We ran r2SCAN on SrGaPO (P63mc, No. 186) and found that its hole Frohlich coupling is 1.04, its hole polaron binding is 48 meV, its hole polaron mass is 0.80 m_e and its mean longitudinal polar phonon is 46 meV.
When VO2F (Cc) is calculated with r2SCAN, the hole Frohlich coupling is 3.90, the hole polaron binding is 331 meV, the hole polaron mass is 8.4 m_e and the mean longitudinal polar phonon is 79 meV.
When SrSF (Cmce, No. 64) is calculated with r2SCAN, the hole Frohlich coupling is 3.43, the hole polaron binding is 129 meV and the mean longitudinal polar phonon is 35 meV.
When Ag3VS4 (P-43m, No. 215) is calculated with r2SCAN+rVV10 and r2SCAN, the hole Frohlich coupling is 0.250, the hole polaron binding is 9.5 meV, the hole polaron mass is 0.78 m_e and the mean longitudinal polar phonon is 38 meV.
When M-YTaO4 (C2/c, No. 15) is calculated with r2SCAN, the hole Frohlich coupling is 4.01, the hole polaron binding is 297 meV and the mean longitudinal polar phonon is 70 meV.
When MgGeP2 (I-42d) is calculated with r2SCAN, the hole Frohlich coupling is 0.268, the hole polaron binding is 13 meV, the hole polaron mass is 0.38 m_e and the mean longitudinal polar phonon is 49 meV.
When Ca2LaNbO6 (R3, No. 146) is calculated with r2SCAN, the hole Frohlich coupling is 5.19, the hole polaron binding is 411 meV and the mean longitudinal polar phonon is 73 meV.
When TlScSe2 (R-3m, No. 166) is calculated with r2SCAN+rVV10 and r2SCAN, the hole Frohlich coupling is 0.981, the hole polaron binding is 23 meV, the hole polaron mass is 0.31 m_e and the mean longitudinal polar phonon is 23 meV.
We ran r2SCAN+rVV10 and r2SCAN on Sr5SeS4 (C2/m) and found that its hole Frohlich coupling is 2.30, its hole polaron binding is 80 meV, its hole polaron mass is 1.2 m_e and its mean longitudinal polar phonon is 34 meV.
When ScVO2(SeO3)2 (P21/c) is calculated with r2SCAN, the hole Frohlich coupling is 7.52 and the mean longitudinal polar phonon is 62 meV.
When Sr5Zr3F22 (P21212) is calculated with r2SCAN, the hole Frohlich coupling is 22.4 and the mean longitudinal polar phonon is 47 meV.
When LaSc(BO3)2 (R-3, No. 148) is calculated with r2SCAN, the hole Frohlich coupling is 5.76 and the mean longitudinal polar phonon is 57 meV.